Q: What does DFT-HSE06 give for W substituting for Ta in TaMnGe in P-62m (1 in 9) (remark: doubtful: it includes the strain energy of another functional's geometry)?
A: The energy of substitution is 1.0 eV.

Task: estimate the DFT-PBEsol result for Sn substituting for Al (Sn$_{Al}$) (next to 7 Ag and 5 Al) in Al$_7$Ag$_5$ in Cmmm, orthorhombic (with 7.14% tin).
Answer: D(E) averaged from about 0.4 eV below to about 0.4 eV above E$_F$ 0.324 states/eV per atom

Q: What does DFT-PBEsol give for Ag substituting for Pd (Ag$_{Pd}$) in In$_3$Pd$_2$ in P$\bar{3}$m1, trigonal (1/12 substitution)?
A: The D(E) averaged from about 0.4 eV below to about 0.4 eV above E$_F$ is 0.272 states/eV per atom.

Task: estimate the DFT-PBEsol result for the (10$\bar{1}$0) face of Hf$_3$C$_2$N in P$\bar{3}$m1, trigonal (d$_{slab}$ = 5.6 Å).
Answer: workfunction 4.3 eV

Task: estimate the DFT-PBEsol result for O substituting for Cl (O$_{Cl}$) in BiCoTlCl$_6$ in P312, trigonal (1/18 substitution).
Answer: total magnetic moment per cell 10 Bohr magnetons and largest local magnetic moment (spin contribution) 2.532 Bohr magnetons

Task: estimate the r2SCAN+rVV10 result for the (110) face of CrTi$_2$Zr$_2$N$_5$ in I4/mmm, tetragonal (d$_{slab}$ = 8.7 Å).
Answer: D(E) averaged from about 0.2 eV below to about 0.2 eV above E$_F$ 0.357 states/eV per atom, spin polarization P close to the Fermi level -7.61 % and largest local magnetic moment (spin contribution) 3.198 Bohr magnetons

Q: What does DFT (LDA) give for the (10$\bar{1}$0) face of magnesium cyanamide in R$\bar{3}$m, rhombohedral (d$_{slab}$ = 5.6 Å) (remark: doubtful: the cells may differ in a second way, such as a distortion that only some of them made, so their differences needn't come from the stated change)?
A: The E$_{vac}$ − E$_{CBM}$ is 4.5 eV.

Q: What does HSE12s give for neutral interstitial B (B$_{i}$) in SnLa$_8$Sb$_3$Te$_4$ in R$\bar{3}$m, rhombohedral (32-atom simulation cell)?
A: The D(E) averaged from about 0.4 eV below to about 0.4 eV above E$_F$ is 0.315 states/eV per atom.

Task: estimate the PET-OMat-S (machine-learned potential) result for SrSiV$_2$O$_8$ in P$\bar{3}$, trigonal.
Answer: C$_{44}$ 37.40 GPa, VRH Poisson's ratio 0.288, isotropic aggregate V$_P$ 6.422 km/s, transverse sound velocity v$_t$ of the polycrystalline aggregate 3.504 km/s and Debye temperature from elastic constants 483.2 K

Q: What does DFT-r2SCAN give for a sheet of WMo2Se4Te2 (remark: doubtful)?
A: The ionisation energy is 5.6 eV.

Task: estimate the DFT-HSE06 result for a neutral Cu vacancy (5-fold site) in Sr2AgCu3P4 in P-4m2 (30-atom cell).
Answer: D(E) averaged from about 0.4 eV below to about 0.4 eV above E$_F$ 0.300 states/eV per atom

Task: estimate the r2SCAN+SOC result for CuAuBa in P$\bar{6}$m2, hexagonal (remark: doubtful).
Answer: D(E) averaged from about 0.4 eV below to about 0.4 eV above E$_F$ 0.396 states/eV per atom

Task: estimate the DFT-HSE06 result for the (100) face of CdMgO$_2$ in Pmmn, orthorhombic (d$_{slab}$ = 9.4 Å).
Answer: theoretical minimum direct band gap 1.607 eV

Q: What does DFT-r2SCAN give for Cu substituting for Ni in BaNiGa2 in Cmcm (1 in 8)?
A: The a-axis length is 4.095 angstrom, the lattice parameter b is 12.11 angstrom, the unit-cell parameter c is 7.112 angstrom, the average bond length at the dopant site (6 nearest neighbors) is 2.523 angstrom and the ΔV$_{atom}$/V$_{atom}$ is 0.550 %.

Task: estimate the PET-MAD-S 1.6 (machine-learned potential) result for the (001) face of MoW$_8$Nb$_2$ in C2/m, monoclinic (d$_{slab}$ = 6.8 Å).
Answer: surface energy 3.6 J/m2

Task: estimate the DFT-r2SCAN result for Ag substituting for Pt (Ag$_{Pt}$) (10-fold site) in Pt$_2$ScY in P2$_1$/m, monoclinic (1/16 substitution).
Answer: energy of substitution 2.1 eV